{"compound": "tetragonal Ca2AsCl", "space_group": "No. 141", "method": "r2SCAN+rVV10", "net spin moment [μB/atom]": 0.00}
{"compound": "tetragonal CsLiPt3Ga4", "space_group": "No. 123", "system": "(001) facet", "method": "DFT-PBE", "E_vac − EF [eV]": 1.73}
{"compound": "NaBaScSi2O7", "space_group": "P21/m", "method": "DFT-r2SCAN", "mass density [g/cm3]": 3.87, "signed distance to the hull of all other phases (positive above) [meV per atom]": -1, "cohesive energy [eV per atom]": 6.23}
{"compound": "trigonal BaNiTeO6", "space_group": "No. 149", "method": "r2SCAN+U", "calculated band gap [eV]": 1.89}